First-principles data

oxygen (O) [Cmcm, no. 63] / r2SCAN+D3(BJ) / average volume per atom 11.3 Å³ per atom
Pb3ZrTi2O9 [Pm, no. 6], +0.8% uniaxial deformation along [001] / r²SCAN / theoretical E_gap 2.44 eV
full-Heusler TiRu2Si, +0.5% uniaxial deformation along [110] / LAK / strain energy E_s 0.380 meV/atom / uniaxial stress (+ tensile, − compressive) 1.786 GPa
NiN4H6O4 [C2/m, no. 12], pressure: 2 GPa / GAM (remark: doubtful) / m_h* (harmonic average over directions) 8.094 mₑ
TiPdSi [Pnma] / HSE / Hill shear modulus 98.39 GPa / polycrystalline Young's modulus (Hill) 250.3 GPa / Poisson's ratio ν_H in the Hill approximation 0.272 / aggregate compressional wave velocity V_P 6.734 km s⁻¹ / polycrystalline transverse sound velocity 3.768 km s⁻¹ / elastic Debye temperature θ_D 511.3 K
Nb5Pt3 [P-4m2, no. 115] / GGA-PBEsol / theoretical E_gap 0.00 eV
BaMoW2Se3 [P21/m, no. 11] / GGA-PBEsol / average volume per atom 21.8 Å³ per atom
K2ZrF6 [P-62m] / GGA-PBEsol / formation energy -3.39 eV/atom
Pd7AgCuSn3 [Imm2, no. 44] / r²SCAN / formation energy -0.38 eV/atom
ZrSe2O6 [P-3m1, no. 164] / evGW@r2SCAN / theoretical direct band gap 7.001 eV
SrSiCl6 [Fm-3m] / HSE / theoretical direct band gap 4.084 eV
SnPd2Cu [P4/mmm, no. 123] / DFT-LDA / compression modulus 183 GPa